When the aqueous oxidation of the Si-C bond in Si(OH)2F-CH2SiH3, a cluster model of SiC or SiCO, by the HO2⁻ anion (with 3 extra water molecules treated explicitly, 1 mol L⁻¹ etchant, oxidation via a multistep mechanism) is calculated with r2SCAN-D4/SMD//B3LYP-D4 (remark: this method missed its lab check), the ΔG‡ at 25 °C (maximum rise in G from the reactants or any prior minimum) is 69.3 kJ mol⁻¹ and the log10 of the reaction rate per bond in 1/s from the Eyring equation at 25 °C with 1 M etchant is 0.6.
We ran PBEsol on rescaled r2SCAN geometries on cleavage fracture on (210) planes in TiC (titanium monocarbide) (Fm-3m, no. 225) (cleaved with a step, in-plane cell dimensions 4.33 × 9.68 Å) (remark: not checked against measurements; may depend on the slab's thickness) and found that its work of cleavage into two relaxed surfaces with the energetically most favourable structure found at the r2SCAN level is 5.58 J m-2.
When the ligand transfer F* + Al(C2H5)3 → C2H5* + AlF(C2H5)2, which hands C2H5 to a top Sc atom (originally bonded to 5 F) on ScF3(100) at its fivefold site (1.62 nm² cell) is calculated with r2SCAN+rVV10 (remark: this method missed its lab check on barriers; no saddle was found; the product has a lower form), the activation barrier relative to the adsorbed state is 3.35 eV.
When an O atom (bonded to 3 Hf at 2.01 to 2.12 Å; 2.6 Å from the defect's centre; 3.5 Å into the monoclinic HfO2(001) from the electrode's outer plane) at interstitial O (1.9 Å into the monoclinic HfO2(001) from the electrode's outer plane) in a stack of monoclinic HfO2(001) between Ti3AlC(001) electrodes is calculated with PBEsol ΔSCF on r2SCAN geometries (remark: atoms' shifts narrowly missed their lab check; one small model of the interface; the stack's own moments are left out), the ΔBE (O 1s, same atom, with defect minus without) is -0.04 eV, the initial-state O 1s binding energy shift relative to the same atom in the defect-free structure is -0.18 eV and the core-hole screening contribution to the O 1s shift with respect to the same atom in the absence of the defect is 0.14 eV.
When a rearranged form of bare C54-TiSi2(001), after adsorbing 3.8 S per nm² (1.57 nm² cell) is calculated with r2SCAN+rVV10 (remark: a rebuilt layer, which a real surface needn't reach; from a provisional projection), the mean S-Ti ICOHP for added S bonded to 2 Si and 2 Ti is -1.30 eV, the ICOBI S–Ti bond order averaged over added S with 2 Si and 2 Ti neighbors is 0.27, the mean S–Si bond ICOHP for added S coordinated by 2 Si and 2 Ti atoms is -5.08 eV and the mean S-Si bond order ICOBI for added S bonded to 2 Si and 2 Ti is 0.69.
When F⁻ attack on a SiH2(OH)-SnH3 cluster representing SiGeSn with Si–Sn bond rupture in aqueous medium (3 additional explicit water molecules, 1 M etchant, associative mechanism) is calculated with PBE0-D3(BJ)/SMD//B3LYP-D4 (remark: this method missed its lab check), the G(reactant complex) − G(separated reactants) at 25 °C is 19.5 kJ mol⁻¹, the ΔG of the first intermediate (adduct) vs. separated reactants at 25 °C is 32.7 kJ mol⁻¹, the Gibbs free energy of the second intermediate (bond cleaved, new group on the central atom) relative to the separated reactants at 25 °C is -10.1 kJ mol⁻¹, the ΔG(TS3, H transfer) vs. separated reactants at 25 °C is 18.7 kJ mol⁻¹ and the Gibbs free energy of the product complex relative to the separated reactants at 25 °C is -34.7 kJ mol⁻¹.
When Zr-site V in amorphous Ni50Zr50 (site average) is calculated with DFT-r2SCAN (remark: this method missed its lab check; a learned potential made the glass; only 1 site gave a value; sites were chosen for an easy hop of the host's atom), the vacancy-hop activation energy relative to Zr self-diffusion (migration barrier difference minus binding energy) is 0.57 eV.
We ran r2SCAN ΔSCF on r2SCAN+rVV10 geometries on a C atom (bonded to O and Co, and to Co of the surface) of intact adsorbed Co2(CO)8 on Si-terminated bare CoSi2(111) surface (outermost trilayer Si-Co-Si) (areal coverage of 0.91 per square nanometer) (remark: its lab check passed, but had no case like this; at best metastable, as a reacted form is lower) and found that its C 1s BE (vs. E_F, one-point calibration to experiment) is 284.98 eV.
We ran r2SCAN+rVV10 on the etch step SOCl2(g) → Cl (on 2 Hf) + SOCl (on 2 Hf and 1 O), with the surface's Hf-O parted (SOCl2 breaking its S-Cl bond) on clean (001) facet of m-HfO2 (1.06 nm² surface cell) (remark: not checked against measurements; no saddle was found; the barrier from the intact adsorbed state is unknown; the surface is metastable, as it has a lower form) and found that its energy barrier from the start of the reaction path is 0.00 eV.
When N on O's site near the interface of amorphous HfO2 on amorphous InGa3Zn2O8 (2.3 Å into the amorphous InGa3Zn2O8 from interface 1, at a site bonded to 2 Ga + 1 In) is calculated with TASK (remark: one site in one model; includes a wider rearrangement of the stack; not converged with the cell's size; the same calculation in HSE06 missed its lab check), the thermodynamic charge-state transition energy (+1/0) measured from the valence band top of amorphous InGa3Zn2O8 is 1.17 eV and the thermodynamic charge-state transition energy (0/-1) measured from the valence band top of amorphous InGa3Zn2O8 is 1.33 eV.
When B on Ga's site next to Fe on Ga's site in wurtzite GaN (P63mc) (charge +1, spin 3, about C1 symmetry, nucleus: N with 3 Ga at 1.93 Å, 3.83 Å from the atom with the most spin) is calculated with DFT-HSE06 (remark: a state with opposed spins is lower; not HSE06's ground state), the ¹⁴N HFC principal value A_ii (lowest in magnitude) is -0.94 MHz, the ¹⁴N principal hyperfine coupling constant (middle by magnitude) is -1.10 MHz, the largest-magnitude principal component of the nitrogen-14 hyperfine interaction is 17.8 MHz and the core spin-polarisation contribution to the ¹⁴N Fermi contact term is -6.38 MHz.
We ran r2SCAN+rVV10 on the band of the Al-O stretch of OH bonded to two Al (3 modes per cell) at the reacting site after the step O-H* + HfBr4 → O-HfBr3* + HBr on hydroxylated α-Al2O3(0001), with 15.3 bridging OH per nm² (1.4 nm² cell) (remark: such values missed their lab check in r2SCAN+rVV10; the product may have lower forms; less sure, as it couples to atoms that were held) and found that its minimum harmonic wavenumber among the band's modes is 695 cm⁻¹ and its position of the band's highest-lying mode in the harmonic approximation is 709 cm⁻¹.
When Cr replacing Hf (Cr(Hf)) in ordered Hf0.5Zr0.5O2 (Pc, no. 7) (polar orthorhombic phase, Hf and Zr in alternate (001) planes, charge 0, spin 1, about C1 symmetry, nucleus: O with 1 Cr at 2.12 Å, 2 Zr at 2.14 to 2.34 Å and 1 Hf at 2.25 Å, 2.12 Å from the atom with the most spin) is calculated with DFT-HSE06, the Fermi contact hyperfine coupling a_iso of ¹⁷O is 2.22 MHz, the ¹⁷O anisotropic hfi parameter (A∥ − a)/2 is 1.49 MHz, the ¹⁷O NQCC is -1.80 MHz, the η_EFG is 0.71, the local spin population from Voronoi analysis is 0.004 electrons and the s contribution to the site's PAW-sphere spin magnetisation is -0.001 electrons.
When the second transition state in the aqueous oxidation of the Si-H bond of Si(SiH3)2F-H (a cluster model of silicon) by ClO⁻ (3 further explicit waters, etchant at 1 mol/L, multistep oxidation; at this point: H-O forms, Si-H breaks and O-Cl breaks) is calculated with ωB97M-V/SMD//B3LYP-D4, the Wiberg bond order between the central Si and the leaving H is 0.56, the central Si atomic charge (IAO) is 0.88 e and the q_IAO(leaving H) is -0.17 e.
When the gas-phase reaction Zn(C2H5)2 → ZnH(C2H5) + C2H4 is calculated with transition-state theory on CCSD(T)//PBE0-D3(BJ) with Lindemann falloff (remark: the same calculation in ωB97M-V missed its lab check on main-group rates), the log10(k/s⁻¹) at 300 °C and 100 Pa N2 is -4.7.
When an O atom (bonded to 1 Ga and 3 Zn; 2.88 Å from the defect) at an O vacancy with one H 2.6 Å away (charge -1; as H on metal; the missing O was bonded to 1 Ga and 3 Zn; the metals nearest to the vacant site are Ga at 1.5 Å, Zn at 1.7 Å, Zn at 1.8 Å, Zn at 3.0 Å and Ga at 3.3 Å) in amorphous In-Ga-Zn-O (In:Ga:Zn = 1:3:2) is calculated with LAK on r2SCAN geometries (remark: such values missed their lab check; a learned potential made the glass; metals trap two of the electrons, and in HSE06 such forms are almost never as stable as charge +1), the nuclear quadrupole coupling constant C_Q of ¹⁷O is 3.71 MHz.
When one Zn atom on a free-standing 1H-MoTe2 sheet with an O impurity on one Te site of the upper surface is calculated with rev-vdW-DF2 on r2SCAN+rVV10 geometries (remark: not checked against measurements; assumes that the spin changes freely), the E_a for penetration of the sheet from above, from the landing site is 2.74 eV and the bottom-to-top penetration barrier (E_b) from the as-landed adsorbed state is 2.50 eV.
When an O atom (bonded to 3 Ga at 1.85 to 2.02 Å) in amorphous In-Ga oxide (In:Ga = 1:2) (defect-free, quenched sample 5) is calculated with r2SCAN with semicore states (remark: such values missed their lab check; a learned potential made the glass), the nuclear quadrupole coupling constant C_Q of ¹⁷O is 5.18 MHz.
We ran HISS on Zr replacing Ga (Zr(Ga)) in 3C-gallium(III) phosphide (overall spin moment 1 μB when the defect charge is 0, 2 μB when it is -1) (remark: such values missed their lab check) and found that its classical (Franck-Condon) emission energy for radiative electron capture at charge 0 is 0.21 eV, its vertical excitation energy from the defect level to the CBM, initial charge state -1 is 0.37 eV, its vertical emission energy for recombination of a valence band hole with the defect in charge state -1 is 2.17 eV and its vertical absorption energy for exciting a valence band electron to the defect at charge 0 is 2.33 eV.
We ran TASK on r2SCAN geometries on C-doped InSb (F-43m, 9.0×10²⁰ cm⁻³, 6.25% of Sb sites substituted) (periodically repeated neutral impurity, at the pure host's r2SCAN+rVV10 lattice constants, SOC not included) (remark: not checked against measurements) and found that its Fermi level position below the VBM in a rigid-band model of the undoped host with the same number of holes is 0.324 eV and its Fermi-level density of states N(E_F) for the same number of holes in rigid host bands is 4.6e+21 per eV per cm³.
When H_i near the Al2O3/GaAs(001) interface with As termination (8.8 Å into the GaAs from interface 1, the upper As-terminated (001) face of GaAs against Al2O3, bonded to 1 As + 1 Ga at charge +1, bonded to 1 Ga at charge -1) is calculated with DFT-r2SCAN (remark: one site in one model; one charge is only metastable; the same calculation in HSE06 missed its lab check), the energy of the +1/0 transition level relative to the valence-band edge of GaAs is 0.94 eV.
When a Ga atom (bonded to 4 O at 1.80 to 1.86 Å) in gallium zinc oxide (amorphous, 1 Ga per 1 Zn) (melt-quench model no. 5, without defects) is calculated with r2SCAN with semicore states (remark: such values missed their lab check; a learned potential made the glass), the ⁷¹Ga quadrupolar coupling constant C_Q is -10.3 MHz.
We ran ωB97M-V/C-PCM//B3LYP-D4 on the Zr–O bond-breaking reaction of the ZrO2 model cluster Zr(OH)3-OZr(OH)3 with HO2⁻ (O–O bond retained) in water (3 additional explicit water molecules, 1 M etchant, alternative to the lowest pathway found, incoming group binds to the metal first) (remark: this method missed its lab check; the metal has fewer neighbors than in many solids, so may react far more easily than its film; the metal may hold too few waters; ωB97M-V's barriers on metals are below measured ones; forms with a further bridge, which can be much lower, were left out) and found that its ΔG‡ at 25 °C (maximum rise in G from the reactants or any prior minimum) is 43.4 kJ mol⁻¹.
When an ordered monolayer of the thiol C8H18S (R-SH → RS* + ½ H2, R = octyl) on clean Al(111) (packing density 3.63 molecules/nm², 1 per supercell) is calculated with rev-vdW-DF2 (remark: not checked against measurements; a thicker slab binds a little more weakly), the monolayer formation energy per molecule from the uncoated substrate and the vapor (negative values favorable) is -1.86 eV and the area-normalised energy of reaction between the uncoated substrate and the vapour (negative when exothermic) is -6.7 eV/nm².